{"formula": "amorphous oxide of In and Ga in the atomic ratio 3:1", "case": "O atom (bonded to 3 In; 3.85 Å from the defect) at interstitial H (charge -1; as H on metal; nearest metals In at 1.8 Å, In at 2.1 Å, In at 2.3 Å, In at 2.8 Å and In at 3.5 Å)", "xc": "r2SCAN", "remark": "not checked against measurements; a learned potential made the glass; usually not the lowest form at this charge; without the cell's charged background, about 0.2 eV higher per unit of positive charge; with the core hole its sign may differ", "O 1s BE shift (initial state only) vs. mean O BE of the defect-free film [eV]": -0.66, "defect-induced initial-state shift in the O 1s binding energy of the same atom [eV]": -0.17}
{"formula": "amorphous oxide of In and Zn in the atomic ratio 1:2", "case": "O atom (bonded to 1 In and 3 Zn; 2.81 Å from the defect) at an O vacancy holding two H (charge +2; as one H on metal and a hydroxyl; the missing O was bonded to 2 In and 1 Zn; nearest metals Zn at 1.9 Å, In at 2.0 Å, In at 2.0 Å, In at 3.2 Å and Zn at 3.9 Å)", "xc": "r2SCAN", "remark": "not checked against measurements; a learned potential made the glass; without the cell's charged background, about 0.2 eV higher per unit of positive charge; with the core hole its sign may differ", "O 1s BE shift (initial state only) vs. mean O BE of the defect-free film [eV]": 0.09, "defect-induced initial-state shift in the O 1s binding energy of the same atom [eV]": 0.15}
{"formula": "amorphous In2O3", "case": "O atom (bonded to 4 In; 2.93 Å from the defect) at an O vacancy with one H 3.8 Å away (charge -1; as H on metal; the missing O was bonded to 3 In; the metals nearest to the vacant site are In at 1.8 Å, In at 1.9 Å, In at 2.2 Å, In at 3.5 Å and In at 3.5 Å)", "xc": "r2SCAN", "remark": "not checked against measurements; a learned potential made the glass; it may ionize in a larger cell; metals trap two of the electrons, and in HSE06 such forms are almost never as stable as charge +1; without the cell's charged background, about 0.2 eV higher per unit of positive charge; with the core hole its sign may differ", "O 1s BE shift (initial state only) vs. mean O BE of the defect-free film [eV]": 0.23, "defect-induced initial-state shift in the O 1s binding energy of the same atom [eV]": -0.12}
{"formula": "amorphous oxide of In and Zn in the atomic ratio 1:5", "case": "O atom (bonded to 2 In and 3 Zn; to 2 In and 1 Zn without the defect; 3.03 Å from the defect) at an O vacancy holding one H (charge +1; as H on metal; the missing O was bonded to 1 In and 3 Zn; nearest metals Zn at 2.1 Å, Zn at 2.2 Å, Zn at 2.4 Å, In at 2.4 Å and Zn at 3.1 Å)", "xc": "r2SCAN", "remark": "not checked against measurements; a learned potential made the glass; without the cell's charged background, about 0.2 eV higher per unit of positive charge; with the core hole its sign may differ", "O 1s BE shift (initial state only) vs. mean O BE of the defect-free film [eV]": -0.06, "defect-induced initial-state shift in the O 1s binding energy of the same atom [eV]": 0.22}
{"formula": "amorphous oxide of Ga and Zn in the atomic ratio 5:1", "case": "O atom (bonded to 3 Ga; 3.04 Å from the defect) at interstitial H (charge -1; as H on metal; nearest metals Zn at 1.7 Å, Ga at 1.7 Å, Ga at 2.6 Å, Ga at 2.6 Å and Ga at 3.3 Å)", "xc": "r2SCAN", "remark": "not checked against measurements; a learned potential made the glass; usually not the lowest form at this charge; without the cell's charged background, about 0.2 eV higher per unit of positive charge; with the core hole its sign may differ", "O 1s BE shift (initial state only) vs. mean O BE of the defect-free film [eV]": -0.16, "defect-induced initial-state shift in the O 1s binding energy of the same atom [eV]": -0.11}
{"formula": "amorphous In-Ga-Zn oxide (In:Ga:Zn = 3:1:1)", "case": "O atom (bonded to 2 In and 2 Ga; 3.50 Å from the defect) at an O vacancy (charge +2; the missing O was bonded to 2 In and 2 Zn; nearest metals In at 2.0 Å, In at 2.2 Å, Zn at 2.6 Å, Zn at 2.9 Å and Zn at 3.1 Å)", "xc": "r2SCAN", "remark": "not checked against measurements; a learned potential made the glass; includes a lasting rearrangement of the glass; without the cell's charged background, about 0.2 eV higher per unit of positive charge; with the core hole its sign may differ", "O 1s BE shift (initial state only) vs. mean O BE of the defect-free film [eV]": -0.11, "defect-induced initial-state shift in the O 1s binding energy of the same atom [eV]": 0.25}
{"formula": "amorphous In-Zn oxide (In:Zn = 1:3)", "case": "O atom (bonded to 4 Zn; 3.27 Å from the defect) at interstitial H (charge -1; as a hydroxyl; nearest metals Zn at 2.4 Å, Zn at 2.9 Å, In at 2.9 Å, Zn at 2.9 Å and In at 3.0 Å)", "xc": "r2SCAN", "remark": "not checked against measurements; a learned potential made the glass; it may ionize in a larger cell; metals trap two of the electrons, and in HSE06 such forms are almost never as stable as charge +1; includes a lasting rearrangement of the glass; without the cell's charged background, about 0.2 eV higher per unit of positive charge; with the core hole its sign may differ", "O 1s BE shift (initial state only) vs. mean O BE of the defect-free film [eV]": -0.31, "defect-induced initial-state shift in the O 1s binding energy of the same atom [eV]": -0.31}
{"formula": "amorphous oxide of Ga and Zn in the atomic ratio 1:2", "case": "O atom (bonded to 1 Ga and 3 Zn; 3.89 Å from the defect) at interstitial H (charge +1; as a hydroxyl; nearest metals Zn at 2.5 Å, Zn at 2.5 Å, Zn at 2.5 Å, Zn at 2.8 Å and Zn at 2.8 Å)", "xc": "r2SCAN", "remark": "not checked against measurements; a learned potential made the glass; without the cell's charged background, about 0.2 eV higher per unit of positive charge; with the core hole its sign may differ", "O 1s BE shift (initial state only) vs. mean O BE of the defect-free film [eV]": 0.20, "defect-induced initial-state shift in the O 1s binding energy of the same atom [eV]": 0.01}
{"formula": "amorphous phase of In-Ga-Zn-O with 1:3:2 cation stoichiometry", "case": "O atom (bonded to 1 In, 2 Ga and 1 Zn; 2.81 Å from the defect) at an O vacancy holding one H (charge -1; as H on metal; the missing O was bonded to 2 Ga and 1 Zn; nearest metals Ga at 1.6 Å, Zn at 1.7 Å, Ga at 1.9 Å, Ga at 2.9 Å and Zn at 3.4 Å)", "xc": "r2SCAN", "remark": "not checked against measurements; a learned potential made the glass; it may ionize in a larger cell; metals trap two of the electrons, and in HSE06 such forms are almost never as stable as charge +1; without the cell's charged background, about 0.2 eV higher per unit of positive charge; with the core hole its sign may differ", "O 1s BE shift (initial state only) vs. mean O BE of the defect-free film [eV]": 0.32, "defect-induced initial-state shift in the O 1s binding energy of the same atom [eV]": -0.41}
{"formula": "amorphous phase of In-Ga-Zn-O with 1:4:1 cation stoichiometry", "case": "O atom (bonded to 2 Ga and 1 Zn; to 2 Ga and 2 Zn without the defect; 3.10 Å from the defect) at an O vacancy (charge 0; the missing O was bonded to 1 In, 1 Ga and 1 Zn; nearest metals In at 2.3 Å, Zn at 2.3 Å, Ga at 2.6 Å, Ga at 2.6 Å and Zn at 3.2 Å)", "xc": "r2SCAN", "remark": "not checked against measurements; a learned potential made the glass; it may ionize in a larger cell; includes a lasting rearrangement of the glass; with the core hole its sign may differ", "O 1s BE shift (initial state only) vs. mean O BE of the defect-free film [eV]": 0.08, "defect-induced initial-state shift in the O 1s binding energy of the same atom [eV]": -0.26}
{"formula": "amorphous InGaZnO4", "case": "O atom (bonded to 2 Ga and 1 Zn; 3.53 Å from the defect) at an O vacancy (charge +2; the missing O was bonded to 1 In and 2 Zn; nearest metals Zn at 2.0 Å, In at 2.2 Å, Zn at 2.4 Å, Ga at 2.7 Å and Ga at 2.7 Å)", "xc": "r2SCAN", "remark": "not checked against measurements; a learned potential made the glass; without the cell's charged background, about 0.2 eV higher per unit of positive charge; with the core hole its sign may differ", "O 1s BE shift (initial state only) vs. mean O BE of the defect-free film [eV]": 0.19, "defect-induced initial-state shift in the O 1s binding energy of the same atom [eV]": 0.07}
{"formula": "amorphous-phase Ga2O3", "case": "O atom (bonded to 3 Ga; 2.76 Å from the defect) at interstitial H (charge -1; as H on metal; nearest metals Ga at 1.6 Å, Ga at 1.9 Å, Ga at 2.9 Å, Ga at 3.0 Å and Ga at 3.4 Å)", "xc": "r2SCAN", "remark": "not checked against measurements; a learned potential made the glass; usually not the lowest form at this charge; includes a lasting rearrangement of the glass; without the cell's charged background, about 0.2 eV higher per unit of positive charge; with the core hole its sign may differ", "O 1s BE shift (initial state only) vs. mean O BE of the defect-free film [eV]": -0.16, "defect-induced initial-state shift in the O 1s binding energy of the same atom [eV]": -0.15}
{"formula": "amorphous phase of In-Ga-Zn-O with 1:2:1 cation stoichiometry", "case": "O atom (bonded to 2 In, 1 Ga and 1 Zn; 2.64 Å from the defect) at an O vacancy (charge +2; the missing O was bonded to 2 In and 1 Ga; nearest metals Ga at 2.4 Å, In at 2.4 Å, In at 2.4 Å, Zn at 3.0 Å and In at 3.6 Å)", "xc": "r2SCAN", "remark": "not checked against measurements; a learned potential made the glass; without the cell's charged background, about 0.2 eV higher per unit of positive charge; with the core hole its sign may differ", "O 1s BE shift (initial state only) vs. mean O BE of the defect-free film [eV]": -0.12, "defect-induced initial-state shift in the O 1s binding energy of the same atom [eV]": 0.33}
{"formula": "amorphous Ga-Zn oxide (Ga:Zn = 2:1)", "case": "O atom (bonded to 1 Ga and 2 Zn; to 2 Ga and 2 Zn without the defect; 3.68 Å from the defect) at interstitial H (charge +1; as a hydroxyl; nearest metals Zn at 2.3 Å, Ga at 2.4 Å, Ga at 2.9 Å, Zn at 3.0 Å and Ga at 3.1 Å)", "xc": "r2SCAN", "remark": "not checked against measurements; a learned potential made the glass; includes a lasting rearrangement of the glass; without the cell's charged background, about 0.2 eV higher per unit of positive charge; with the core hole its sign may differ", "O 1s BE shift (initial state only) vs. mean O BE of the defect-free film [eV]": -0.12, "defect-induced initial-state shift in the O 1s binding energy of the same atom [eV]": -0.03}
{"formula": "amorphous oxide of In and Ga in the atomic ratio 1:1", "case": "O atom (bonded to 3 In and 1 Ga; to 1 In and 2 Ga without the defect; 2.32 Å from the defect) at an O vacancy (charge +2; the missing O was bonded to 1 In and 2 Ga; nearest metals Ga at 2.1 Å, In at 2.3 Å, Ga at 2.4 Å, Ga at 3.0 Å and In at 3.5 Å)", "xc": "r2SCAN", "remark": "not checked against measurements; a learned potential made the glass; without the cell's charged background, about 0.2 eV higher per unit of positive charge; with the core hole its sign may differ", "O 1s BE shift (initial state only) vs. mean O BE of the defect-free film [eV]": 0.11, "defect-induced initial-state shift in the O 1s binding energy of the same atom [eV]": 0.32}
{"formula": "amorphous oxide of In and Zn in the atomic ratio 5:1", "case": "O atom (bonded to 3 In and 1 Zn; 3.09 Å from the defect) at interstitial H (charge -1; as a hydroxyl; nearest metals Zn at 2.5 Å, In at 2.7 Å, In at 2.9 Å, In at 2.9 Å and In at 3.1 Å)", "xc": "r2SCAN", "remark": "not checked against measurements; a learned potential made the glass; it may ionize in a larger cell; metals trap two of the electrons, and in HSE06 such forms are almost never as stable as charge +1; includes a lasting rearrangement of the glass; without the cell's charged background, about 0.2 eV higher per unit of positive charge; with the core hole its sign may differ", "O 1s BE shift (initial state only) vs. mean O BE of the defect-free film [eV]": 0.06, "defect-induced initial-state shift in the O 1s binding energy of the same atom [eV]": -0.03}
{"formula": "amorphous phase of In-Ga-Zn-O with 3:1:2 cation stoichiometry", "case": "O atom (bonded to 3 In and 1 Zn; 2.02 Å from the defect) at interstitial H (charge -1; as a hydroxyl; nearest metals Ga at 2.3 Å, In at 2.6 Å, In at 2.8 Å, In at 2.8 Å and Ga at 3.0 Å)", "xc": "r2SCAN", "remark": "not checked against measurements; a learned potential made the glass; it may ionize in a larger cell; metals trap two of the electrons, and in HSE06 such forms are almost never as stable as charge +1; without the cell's charged background, about 0.2 eV higher per unit of positive charge; with the core hole its sign may differ", "O 1s BE shift (initial state only) vs. mean O BE of the defect-free film [eV]": 0.24, "defect-induced initial-state shift in the O 1s binding energy of the same atom [eV]": 0.34}
{"formula": "amorphous oxide of Ga and Zn in the atomic ratio 1:1", "case": "O atom (bonded to 1 Ga and 2 Zn; 2.75 Å from the defect) at an O vacancy (charge 0; the missing O was bonded to 2 Ga and 1 Zn; nearest metals Ga at 1.2 Å, Ga at 1.7 Å, Zn at 2.7 Å, Ga at 3.1 Å and Zn at 3.3 Å)", "xc": "r2SCAN", "remark": "not checked against measurements; a learned potential made the glass; with the core hole its sign may differ", "O 1s BE shift (initial state only) vs. mean O BE of the defect-free film [eV]": 0.13, "defect-induced initial-state shift in the O 1s binding energy of the same atom [eV]": -0.14}
{"formula": "amorphous phase of In-Ga-Zn-O with 2:1:1 cation stoichiometry", "case": "O atom (bonded to 3 In; 3.10 Å from the defect) at an O vacancy holding one H (charge -1; as H on metal; the missing O was bonded to 2 In and 1 Ga; nearest metals In at 2.0 Å, In at 2.1 Å, Ga at 2.1 Å, Zn at 2.7 Å and Zn at 3.2 Å)", "xc": "r2SCAN", "remark": "not checked against measurements; a learned potential made the glass; it may ionize in a larger cell; metals trap two of the electrons, and in HSE06 such forms are almost never as stable as charge +1; without the cell's charged background, about 0.2 eV higher per unit of positive charge; with the core hole its sign may differ", "O 1s BE shift (initial state only) vs. mean O BE of the defect-free film [eV]": 0.23, "defect-induced initial-state shift in the O 1s binding energy of the same atom [eV]": -0.14}
{"formula": "amorphous phase of In-Ga-Zn-O with 5:1:6 cation stoichiometry", "case": "O atom (bonded to 1 In and 3 Zn; 3.59 Å from the defect) at interstitial H (charge +1; as a hydroxyl; nearest metals In at 2.4 Å, Zn at 2.5 Å, In at 2.6 Å, In at 2.7 Å and In at 3.0 Å)", "xc": "r2SCAN", "remark": "not checked against measurements; a learned potential made the glass; without the cell's charged background, about 0.2 eV higher per unit of positive charge; with the core hole its sign may differ", "O 1s BE shift (initial state only) vs. mean O BE of the defect-free film [eV]": -0.20, "defect-induced initial-state shift in the O 1s binding energy of the same atom [eV]": 0.03}
{"formula": "amorphous oxide of In and Zn in the atomic ratio 2:1", "case": "O atom (bonded to 3 In and 1 Zn; 2.52 Å from the defect) at an O vacancy holding one H (charge +1; as H on metal; the missing O was bonded to 3 In and 1 Zn; nearest metals In at 2.0 Å, Zn at 2.2 Å, In at 2.2 Å, In at 2.7 Å and Zn at 3.3 Å)", "xc": "r2SCAN", "remark": "not checked against measurements; a learned potential made the glass; without the cell's charged background, about 0.2 eV higher per unit of positive charge; with the core hole its sign may differ", "O 1s BE shift (initial state only) vs. mean O BE of the defect-free film [eV]": -0.14, "defect-induced initial-state shift in the O 1s binding energy of the same atom [eV]": 0.17}
{"formula": "amorphous In-Ga-Zn oxide (In:Ga:Zn = 2:3:1)", "case": "O atom (bonded to 1 In and 2 Ga; 2.70 Å from the defect) at an O vacancy with one H 2.0 Å away (charge -1; as H on metal; the missing O was bonded to 1 In and 2 Ga; the metals nearest to the vacant site are In at 1.5 Å, Ga at 2.0 Å, Ga at 2.6 Å, Zn at 3.3 Å and Ga at 3.4 Å)", "xc": "r2SCAN", "remark": "not checked against measurements; a learned potential made the glass; it may ionize in a larger cell; metals trap two of the electrons, and in HSE06 such forms are almost never as stable as charge +1; without the cell's charged background, about 0.2 eV higher per unit of positive charge; with the core hole its sign may differ", "O 1s BE shift (initial state only) vs. mean O BE of the defect-free film [eV]": -0.16, "defect-induced initial-state shift in the O 1s binding energy of the same atom [eV]": 0.01}
{"formula": "amorphous oxide of In and Ga in the atomic ratio 1:2", "case": "O atom (bonded to 2 In and 2 Ga; 2.63 Å from the defect) at an O vacancy holding two H (charge +2; as one H on metal and a hydroxyl; the missing O was bonded to 3 Ga; nearest metals Ga at 1.8 Å, Ga at 2.3 Å, Ga at 2.7 Å, Ga at 3.0 Å and Ga at 3.0 Å)", "xc": "r2SCAN", "remark": "not checked against measurements; a learned potential made the glass; without the cell's charged background, about 0.2 eV higher per unit of positive charge; with the core hole its sign may differ", "O 1s BE shift (initial state only) vs. mean O BE of the defect-free film [eV]": 0.19, "defect-induced initial-state shift in the O 1s binding energy of the same atom [eV]": 0.16}
{"formula": "amorphous oxide of In and Ga in the atomic ratio 2:1", "case": "O atom (bonded to 1 In and 2 Ga; 3.17 Å from the defect) at interstitial H (charge -1; as H on metal; nearest metals In at 1.9 Å, In at 1.9 Å, Ga at 2.6 Å, In at 3.2 Å and Ga at 3.3 Å)", "xc": "r2SCAN", "remark": "not checked against measurements; a learned potential made the glass; usually not the lowest form at this charge; includes a lasting rearrangement of the glass; without the cell's charged background, about 0.2 eV higher per unit of positive charge; with the core hole its sign may differ", "O 1s BE shift (initial state only) vs. mean O BE of the defect-free film [eV]": -0.46, "defect-induced initial-state shift in the O 1s binding energy of the same atom [eV]": 0.12}
{"formula": "amorphous In-Ga-Zn oxide (In:Ga:Zn = 1:1:4)", "case": "O atom (bonded to 2 Ga and 1 Zn; 2.80 Å from the defect) at an O vacancy holding one H (charge +1; as H on metal; the missing O was bonded to 1 In, 1 Ga and 2 Zn; nearest metals Ga at 1.8 Å, Zn at 2.0 Å, In at 2.5 Å, Zn at 2.6 Å and Ga at 3.2 Å)", "xc": "r2SCAN", "remark": "not checked against measurements; a learned potential made the glass; without the cell's charged background, about 0.2 eV higher per unit of positive charge; with the core hole its sign may differ", "O 1s BE shift (initial state only) vs. mean O BE of the defect-free film [eV]": -0.01, "defect-induced initial-state shift in the O 1s binding energy of the same atom [eV]": 0.17}
{"formula": "amorphous phase of In-Ga-Zn-O with 2:1:2 cation stoichiometry", "case": "O atom (neighbours Ga at 1.84 Å (which has 4 O), Zn at 1.92 Å (4 O), Zn at 2.04 Å (4 O), Zn at 2.39 Å (4 O); 2.91 Å from the defect) at an O vacancy holding one H (charge -1; as H on metal; the missing O was bonded to 1 In, 1 Ga and 1 Zn; nearest metals Ga at 1.5 Å, Zn at 1.9 Å, In at 2.0 Å, Zn at 3.4 Å and Zn at 3.7 Å)", "xc": "r2SCAN", "remark": "not checked against measurements; a learned potential made the glass; it may ionize in a larger cell; metals trap two of the electrons, and in HSE06 such forms are almost never as stable as charge +1; without the cell's charged background, about 0.2 eV higher per unit of positive charge; with the core hole its sign may differ", "O 1s BE shift (initial state only) vs. mean O BE of the defect-free film [eV]": 0.37, "defect-induced initial-state shift in the O 1s binding energy of the same atom [eV]": 0.52}
{"formula": "amorphous phase of In-Ga-Zn-O with 1:3:6 cation stoichiometry", "case": "O atom (bonded to 1 In, 1 Ga and 2 Zn; 2.83 Å from the defect) at interstitial H (charge -1; as H on metal; nearest metals Zn at 1.6 Å, Zn at 1.9 Å, Zn at 2.7 Å, Ga at 2.9 Å and Zn at 3.3 Å)", "xc": "r2SCAN", "remark": "not checked against measurements; a learned potential made the glass; usually not the lowest form at this charge; includes a lasting rearrangement of the glass; without the cell's charged background, about 0.2 eV higher per unit of positive charge; with the core hole its sign may differ", "O 1s BE shift (initial state only) vs. mean O BE of the defect-free film [eV]": 0.36, "defect-induced initial-state shift in the O 1s binding energy of the same atom [eV]": 0.21}
{"formula": "amorphous oxide of In and Ga in the atomic ratio 1:5", "case": "O atom (of a hydroxyl; neighbours Ga at 1.95 Å (which has 4 O), Ga at 2.24 Å (5 O), In at 2.24 Å (6 O); H at 0.995 Å; 0.99 Å from the defect) at interstitial H (charge +1; as a hydroxyl; nearest metals Ga at 2.4 Å, Ga at 2.5 Å, Ga at 2.6 Å, In at 2.8 Å and Ga at 2.8 Å)", "xc": "r2SCAN", "remark": "not checked against measurements; a learned potential made the glass; without the cell's charged background, about 0.2 eV higher per unit of positive charge; with the core hole its sign may differ", "O 1s BE shift (initial state only) vs. mean O BE of the defect-free film [eV]": 0.87, "defect-induced initial-state shift in the O 1s binding energy of the same atom [eV]": 1.53}
{"formula": "amorphous oxide of Ga and Zn in the atomic ratio 1:5", "case": "O atom (bonded to 2 Ga and 1 Zn; 3.14 Å from the defect) at interstitial H (charge -1; as H on metal; nearest metals Zn at 1.5 Å, Zn at 2.0 Å, Zn at 2.7 Å, Zn at 2.8 Å and Zn at 3.0 Å)", "xc": "r2SCAN", "remark": "not checked against measurements; a learned potential made the glass; usually not the lowest form at this charge; without the cell's charged background, about 0.2 eV higher per unit of positive charge; with the core hole its sign may differ", "O 1s BE shift (initial state only) vs. mean O BE of the defect-free film [eV]": -0.03, "defect-induced initial-state shift in the O 1s binding energy of the same atom [eV]": 0.06}
{"formula": "amorphous phase of In-Ga-Zn-O with 1:1:2 cation stoichiometry", "case": "O atom (neighbours Zn at 1.91 Å (which has 3 O), Ga at 1.92 Å (4 O), In at 2.22 Å (6 O), Zn at 2.30 Å (3 O); 2.72 Å from the defect) at an O vacancy holding one H (charge -1; as H on metal; the missing O was bonded to 1 In and 3 Zn; nearest metals Zn at 1.7 Å, In at 1.8 Å, Zn at 2.2 Å, Zn at 2.5 Å and Zn at 3.5 Å)", "xc": "r2SCAN", "remark": "not checked against measurements; a learned potential made the glass; it may ionize in a larger cell; metals trap two of the electrons, and in HSE06 such forms are almost never as stable as charge +1; without the cell's charged background, about 0.2 eV higher per unit of positive charge; with the core hole its sign may differ", "O 1s BE shift (initial state only) vs. mean O BE of the defect-free film [eV]": 0.44, "defect-induced initial-state shift in the O 1s binding energy of the same atom [eV]": 0.30}
{"formula": "amorphous phase of In-Ga-Zn-O with 2:1:3 cation stoichiometry", "case": "O atom (bonded to 3 In and 1 Zn; 3.64 Å from the defect) at an O vacancy (charge +2; the missing O was bonded to 3 In and 1 Zn; nearest metals In at 2.2 Å, Zn at 2.4 Å, In at 2.4 Å, In at 2.5 Å and Zn at 2.8 Å)", "xc": "r2SCAN", "remark": "not checked against measurements; a learned potential made the glass; without the cell's charged background, about 0.2 eV higher per unit of positive charge; with the core hole its sign may differ", "O 1s BE shift (initial state only) vs. mean O BE of the defect-free film [eV]": 0.36, "defect-induced initial-state shift in the O 1s binding energy of the same atom [eV]": 0.07}